Simulation summary

Task: estimate the DFT (r2SCAN) result for KWOsO₆ (space group P312) (remark: doubtful: two programs disagree under PBEsol).
Answer: average distance from the W site to its 6 nearest neighbors 1.933 Å

Q: What does rev-vdW-DF2 give for HfWSnS₆ (space group Cm)?
A: The average distance from the W site to its 6 nearest neighbors is 2.437 Å.

Q: What does rev-vdW-DF2 give for SnWSe₄ (space group P2/m)?
A: The average distance from the W site to its 6 nearest neighbors is 2.555 Å.

Q: What does r2SCAN+D3(BJ) give for TaNbWS6 (space group Cm)?
A: The average distance from the W site to its 6 nearest neighbors is 2.461 Å.

Q: What does r2SCAN+rVV10 give for WPt₃Se₈ (space group C2/m)?
A: The average distance from the W site to its 6 nearest neighbors is 2.532 Å.

Task: estimate the r2SCAN+rVV10 result for W4PtS10 (space group C2/m).
Answer: average distance from the W site to its 6 nearest neighbors 2.442 Å

Q: What does DFT (r2SCAN) give for WSnPt₂S₈ (space group C2/m)?
A: The average distance from the W site to its 6 nearest neighbors is 2.416 Å.

Q: What does rev-vdW-DF2 give for VWSe₃Te (space group C2/m)?
A: The average distance from the W site to its 6 nearest neighbors is 2.581 Å.